Calculated properties

Ba5S6Sn (space group C2/m) by PBEsol => polycrystalline shear modulus in the Voigt-Reuss-Hill approximation 25.30 GPa, polycrystalline Young's modulus (Hill) 64.60 GPa, ν (Hill average) 0.277, vL (polycrystal) 4.251 km/s, polycrystalline transverse sound velocity 2.362 km/s, θD from the mean sound velocity 250.8 K
AuKTe (space group P63/mmc) by PBEsol => polycrystalline shear modulus in the Voigt-Reuss-Hill approximation 16.93 GPa, polycrystalline Young's modulus (Hill) 43.20 GPa, second-order elastic constant C11 97.11 GPa, second-order elastic constant C12 49.85 GPa, second-order elastic constant C13 10.60 GPa, second-order elastic constant C33 27.31 GPa
Al3GaY2Zn4 (space group C222) by MACE-MPA-0 (machine-learned potential) => polycrystalline shear modulus in the Voigt-Reuss-Hill approximation 49.90 GPa, polycrystalline Young's modulus (Hill) 125.5 GPa, ω_max(Γ) of the simulation cell 285.9 cm-1, energy relative to the composition-weighted average of YZn2Ga2 and YZn2Al2 in their I4/mmm forms 0.270 meV atom⁻¹, ν (Hill average) 0.258, vL (polycrystal) 5.381 km/s
La4S2Se3Te (space group Pm) by rVV10 => polycrystalline shear modulus in the Voigt-Reuss-Hill approximation 11.16 GPa, polycrystalline Young's modulus (Hill) 29.67 GPa, ω_max(Γ) of the simulation cell 213.7 cm-1, energy relative to the composition-weighted average of La2Te2S and La2Se2S in their R-3m forms 2.615 meV atom⁻¹, ν (Hill average) 0.330
Ca2Cu3Sn (space group R-3m) by SevenNet-l3i5 (machine-learned potential) => polycrystalline shear modulus in the Voigt-Reuss-Hill approximation 23.89 GPa, polycrystalline Young's modulus (Hill) 63.56 GPa, second-order elastic constant C11 99.22 GPa, second-order elastic constant C12 42.17 GPa, second-order elastic constant C13 46.49 GPa, second-order elastic constant C33 92.08 GPa
LaMg2O6Ta (space group C2/m) by PBEsol => polycrystalline shear modulus in the Voigt-Reuss-Hill approximation 42.65 GPa, polycrystalline Young's modulus (Hill) 115.7 GPa, ν (Hill average) 0.356, vL (polycrystal) 5.753 km/s, polycrystalline transverse sound velocity 2.718 km/s
GeSe3Sr2 (space group P-3m1) by PBEsol => polycrystalline shear modulus in the Voigt-Reuss-Hill approximation 30.75 GPa, polycrystalline Young's modulus (Hill) 76.83 GPa, second-order elastic constant C11 88.20 GPa, second-order elastic constant C12 24.58 GPa, second-order elastic constant C13 38.25 GPa
B2O4SSc2Se (space group Cm) by SevenNet-0 (machine-learned potential) => polycrystalline shear modulus in the Voigt-Reuss-Hill approximation 15.16 GPa, polycrystalline Young's modulus (Hill) 41.78 GPa, ν (Hill average) 0.378, vL (polycrystal) 5.248 km/s, polycrystalline transverse sound velocity 2.326 km/s, θD from the mean sound velocity 304.1 K
MoN3Y (space group P21/m) by PET-OMAD-S (machine-learned potential) => polycrystalline shear modulus in the Voigt-Reuss-Hill approximation 47.77 GPa, polycrystalline Young's modulus (Hill) 127.6 GPa, ν (Hill average) 0.336, vL (polycrystal) 6.234 km/s, polycrystalline transverse sound velocity 3.098 km/s, θD from the mean sound velocity 418.4 K
GeMgS2 (space group R-3m) by PET-OMat-S (machine-learned potential) => polycrystalline shear modulus in the Voigt-Reuss-Hill approximation 42.97 GPa, polycrystalline Young's modulus (Hill) 106.1 GPa, second-order elastic constant C11 120.3 GPa, second-order elastic constant C12 35.63 GPa, second-order elastic constant C13 42.63 GPa, second-order elastic constant C33 116.0 GPa
Hf2O8RuTi (space group Cmmm) by MACE-MPA-0 (machine-learned potential) => polycrystalline shear modulus in the Voigt-Reuss-Hill approximation 81.17 GPa, polycrystalline Young's modulus (Hill) 214.7 GPa, ν (Hill average) 0.323, vL (polycrystal) 6.474 km/s, polycrystalline transverse sound velocity 3.313 km/s, θD from the mean sound velocity 484.5 K
LaMo2N6Y (space group Pm) by PET-OMAD-S (machine-learned potential) (remark: doubtful: the cell is unstable against strain in DFT) => polycrystalline shear modulus in the Voigt-Reuss-Hill approximation 44.91 GPa, polycrystalline Young's modulus (Hill) 117.9 GPa, ν (Hill average) 0.312, vL (polycrystal) 5.584 km/s, polycrystalline transverse sound velocity 2.917 km/s, θD from the mean sound velocity 386.8 K